First-principles data

## In2O3 (Ia-3) with Mo on 6.25% of the In sites (1.9×10²¹ cm⁻³), periodic array of neutral dopants, site beside 6 O, at the undoped r2SCAN lattice, site symmetry -3, no spin-orbit coupling
TASK on r2SCAN geometries results
remark: not checked against measurements; another form is close in energy, and other methods may prefer it
theoretical mean energy of the majority-spin Mo d level in the gap (above the valence band edge): 2.66 eV
theoretical bottom of the majority-spin Mo d level in the gap (above the valence band edge): 2.48 eV
theoretical top of the majority-spin Mo d level in the gap (above the valence band edge): 2.76 eV
filling of the majority-spin Mo d level in the gap: 100 %
share on Mo of the majority-spin Mo d level in the gap: 79 %

## HfS2 monolayer supported on a polar α-In2Se3-like Ga2S3 monolayer, 1×1 on 1×1 cells, the polar layer strained to fit, the polar layer's dipole towards HfS2, which lies on its fourfold side
HSE06 on r2SCAN+rVV10 geometries results
remark: not checked against measurements
vacuum-aligned VBM (top-side vacuum, at fractional distance 0.31 from Γ to M): -5.935 eV
layer 1 contribution to the VBM (layers counted from the bottom): 100 %
layer 2 contribution to the VBM (layers counted from the bottom): 0.00 %
energy of the conduction band bottom at M with the top-side vacuum level set to zero: -4.944 eV
fraction of the CBM probability density in layer 1 from the bottom: 1 %
fraction of the CBM probability density in layer 2 from the bottom: 99 %

## OH-terminated α-quartz SiO2(0001) (9.7 geminal silanols/nm²), etch step (*O)2Si(OH)2 + COF2(g) → (*O)2SiF(OH) + COF(OH)(g) (COF2 replacing OH), 1.44 nm² cell
RPBE//r2SCAN+rVV10 results
remark: r2SCAN+rVV10 missed its lab check on barriers
intrinsic activation energy (relative to the adsorbed reactant): 1.35 eV
transition-state energy vs. reactants at infinite separation: 1.48 eV
reverse barrier from the adsorbed products: 2.31 eV
effective barrier including desorption, defined as the largest rise from any state to a later state: 1.48 eV

## amorphous mixed oxide of indium, gallium and zinc in the atomic proportions 4:2:3, O atom (bonded to 2 In and 1 Ga; 3.53 Å from the defect) at an O vacancy holding two H (charge 0; as two H on metals; the missing O was bonded to 3 In and 1 Zn; nearest metals Zn at 2.1 Å, In at 2.2 Å, In at 2.3 Å, In at 2.5 Å and Zn at 3.1 Å)
LAK on r2SCAN geometries results
remark: such values missed their lab check; a learned potential made the glass
¹⁷O quadrupole coupling constant (C_Q): 4.81 MHz

## non-crystalline InGaZnO4 formed by cooling at 3 kelvin per picosecond, O atom (bonded to 2 In and 2 Ga at 2.01 to 2.34 Å), defect-free, quenched sample 8
r2SCAN with semicore states results
remark: such values missed their lab check; a learned potential made the glass
¹⁷O quadrupole coupling constant (C_Q): -1.78 MHz

## ZnTe (space group F-43m), Au on Zn's site
HSE06 results
remark: spin-orbit coupling matters here, and is left out; may be too deep; less sure for a partly filled d or f shell
ε(0/1−) − Ev: 0.42 eV
Ec − ε(0/1−): 1.91 eV
lab value: ZnTe (F-43m): defect level above the valence band = 277 meV (for Au, acceptor)

## phosphorus-doped 2H-WS2 (P63/mmc) at a doping concentration of 2.3×10²¹ cm⁻³ (6.25% of S sites), bulk layered crystal, periodic array of neutral dopants, at the undoped r2SCAN+rVV10 lattice, no spin-orbit coupling
LAK on r2SCAN+rVV10 geometries results
remark: the same calculation in HSE06 missed its lab check
plasma effective mass of holes (undoped host, rigid bands, same carrier density): 0.848 m_e
unscreened ħω_p (undoped host, rigid bands, same hole concentration): 1.93 eV

## H2S adsorbed on hydroxylated bixbyite Y2O3(111), with 3.1 bridging OH per nm², coverage 0.52 per nm², reacted: split into SH (on Y) and H (on O), 1 S-H bond opened
RPBE-D3//r2SCAN+rVV10 results
remark: not checked against measurements; other products may be lower
E_ads for reactive adsorption from the gas phase (negative if exothermic): -1.71 eV

## Ta4N3 (space group I4/mmm), dissolved W, an ordered alloy, rich limits set by the pure elements or spontaneous vacancies, ignoring other compounds
r2SCAN results
remark: this method missed its lab check; this route is in doubt
Ta-rich equilibrium activation enthalpy of diffusion via V_Ta, with its most stable site as the zero of energy: 4.29 eV
N-rich equilibrium activation enthalpy of diffusion via V_Ta, with its most stable site as the zero of energy: 4.00 eV

## Be12Co (space group I4/mmm), r2SCAN structure
PBEsol + Boltzmann transport with a constant mean free path results
remark: the same calculation in r2SCAN missed its lab check
nH(295 K) from the magnitude of the mean Hall coefficient: 3.52 ×10²² cm⁻³
carrier Hall mobility normalised to a mean free path of 1 nm at 295 K: 0.905 cm2/V·s

## Si–Ge oxidation reaction between HO2⁻ and the SiH2(OH)–Ge(GeH3)3 molecular cluster model of SiGe in aqueous solution, 3 further explicit waters, etchant at 1 mol/L, multistep oxidation
PBE0-D3(BJ)/SMD//B3LYP-D4 results
remark: this method missed its lab check
Gibbs energy change ΔG for forming the prereaction complex from the separated reactants at 25 °C: -11.0 kJ mol⁻¹
Gibbs free energy change at 25 °C from the separated reactants to transition state 1 (Si-O bond-forming step): 23.9 kJ mol⁻¹
free energy ΔG of the reaction intermediate referenced to infinitely separated reactants (adduct, 25 °C): -5.7 kJ mol⁻¹
ΔG‡ of TS2 measured from the separated reactants at 25 °C (Ge–O formation with Si–Ge and O–O scission and H transfer): 5.2 kJ mol⁻¹
Gibbs free energy of the product complex relative to the separated reactants at 25 °C: -426.5 kJ mol⁻¹

## Pca2_1 Hf0.5Zr0.5O2 (011) slab in vacuum (8 cation layers), polar axis c, Hf and Zr in alternate planes, with 3 × (O replaced by NH) on each face per 37 Å² cell
r2SCAN+rVV10 results
remark: not checked against measurements; it may have no barrier to the lower form; sensitive to the arrangement of H; only metastable; the k-mesh can miss a band edge
ionisation energy EI on the P+ side: 4.10 eV
VBM depth below the vacuum level of the negative polar face: 4.86 eV
P+ surface electron affinity: 0.94 eV
electron affinity E_vac − EC on the side with negative bound polarization charge: 1.70 eV
theoretical band gap Eg (counting any surface states): 3.16 eV

## gas-phase reaction Ta(OH)4 → Ta(OH)3 + OH
a collision-limit estimate on r2SCAN-D4//PBE0-D3(BJ) results
remark: not checked against measurements
log10 of an upper bound on the high-pressure rate constant in s⁻¹ at 200 °C: -32.1
log10 of an upper bound on the high-pressure rate constant in s⁻¹ at 300 °C: -23.5
log10 of an upper bound on the high-pressure rate constant in s⁻¹ at 400 °C: -17.5

## an O vacancy near the interface of amorphous HfO2 on amorphous InGaZnO4, 1.1 Å into the amorphous HfO2 from interface 1, total charge 0, reaction: the O vacancy + H2 → 2 H on its cations
r2SCAN+rVV10 results
remark: one path at one site in one model; may include a change elsewhere in the stack; not checked against measurements
FS energy referenced to the separated reactants, neutral site and gas-phase H2: -1.69 eV

## Si0.5Ge0.5(100)(2×1) at 1 ML Cl coverage (one Cl on each dimer atom), SiHCl3 adsorbed, 1.22 nm² cell
HSE06-D3(BJ)//r2SCAN+rVV10 results
remark: not checked against measurements; one random arrangement of the alloy
molecular adsorption energy, E(surface + molecule) − E(surface) − E(molecule): -0.36 eV

## polar orthorhombic (Pca21) HfO2 with Al on 12.5% of the cation sites, Ti on 6.25% of the cation sites and compensating vacancies on 3.12% of the O sites, stress-free, one quasi-random Hf26Al4Ti2O62 cell, single domain, axis 1 the long one and 3 along the polarization as counted from fluorite
LDA results
remark: not checked against measurements
e33: -2.84 C/m2
e31: -2.36 C/m2
e32: -2.42 C/m2
e15: -0.18 C/m2
e24: 0.61 C/m2